First-principles data

Within binary-encounter-Bethe (BEB) theory on Hartree-Fock orbitals with an ωB97M-V threshold, gaseous c-C4F6 (name: hexafluorocyclobutene) (remark: not checked against measurements) is found to have a total cross section for ionization by electron impact at 12 eV of 0.0358 Å², a total cross section for ionization by electron impact at 15 eV of 0.285 Å², a total cross section for ionization by electron impact at 20 eV of 0.997 Å², a total cross section for ionization by electron impact at 30 eV of 3.94 Å², a total cross section for ionization by electron impact at 50 eV of 7.86 Å² and a total cross section for ionization by electron impact at 70 eV of 9.68 Å².
The reaction O-H* + Ru(tmm)(CO)3 → O-Ru(CO)3(tmm·H)* (Ru(tmm)(CO)3 = tricarbonyl(trimethylenemethane)ruthenium) at a full inhibitor layer of butyl(dimethylamino)dimethylsilane (bound by SiMe2(nBu)(NMe2) + H* → SiC6H15* + C2H7N; 2.1 per nm²) on non-crystalline SiO2 with 4.1 surface OH groups per square nanometer (10 Pa gas pressure, 1.45 nm² cell) was studied in transition-state theory on rev-vdW-DF2//r2SCAN+rVV10 (remark: not checked against measurements; from a constrained structure, not a true saddle; one patch of a glass that a learned potential made; the slab has a lower form; with estimated vibrations), where its Ea(from adsorbed state, 250 °C) in the Arrhenius rate law equals 1.39 eV, its log k (base 10, k in s⁻¹) for the surface reaction from the adsorbed state at 250 °C equals -1.5, its base-10 logarithm of the reverse rate coefficient in s⁻¹ at 250 °C equals 7.1 and its log₁₀ of the forward reaction rate per surface site (s⁻¹) at 250 °C, back reaction ignored equals -12.2.
Within r2SCAN meta-GGA, a F–H defect pair (F_i–H_i) in bixbyite indium oxide (minimum-energy configuration at every charge state) (remark: not checked against measurements) is found to have a minimum principal component of the elastic dipole tensor for q = 0 (positive = expansive) of 5.8 eV, an intermediate principal elastic dipole component, charge 0 (sign convention: positive = expansive) of 11.1 eV and a largest principal value of the elastic dipole tensor in charge state 0 (positive for lattice expansion) of 14.0 eV.
the gas-phase reaction Cu(dmap)2 + H2O → Cu(OH)(dmap) + Hdmap (dmap: 1-dimethylamino-2-propoxo) was studied in transition-state theory on ωB97M-V//PBE0-D3(BJ) (remark: not checked against measurements; the saddle lies below the separated products; the barrier from the reactants' complex may be much higher), where its log10 of the pseudo-first-order rate constant in s⁻¹ at 100 Pa of co-reactant and 200 °C equals 0.3, its log10 of the pseudo-first-order rate constant in s⁻¹ at 100 Pa of co-reactant and 300 °C equals 1.6 and its log10 of the pseudo-first-order rate constant in s⁻¹ at 100 Pa of co-reactant and 400 °C equals 1.7.